DFT results

crystal & space group & case & theory & remark & result \\
\hline
hexagonal Zn₂PtGe & No. 194 & - & PET-OMat-S (machine-learned potential) & - & cell volume per atom 17 Å³ per atom \\
monoclinic Cd₂ZnMgSTe₃ & No. 6 & - & PET-MAD-S 1.6+D3(BJ) (machine-learned potential) & - & bulk modulus B 45 GPa \\
trigonal Mo₃TaCN₃ & No. 156 & - & LDA & doubtful: it includes the strain energy of another functional's geometry & ΔEf -0.6 eV/atom \\
triclinic AlPS₃Se & No. 1 & biaxially strained by +1.6% in the (001) plane & PBEsol & - & energy relative to the unstrained structure 0.710 meV atom⁻¹; average in-plane stress (tensile positive) 0.311 GPa \\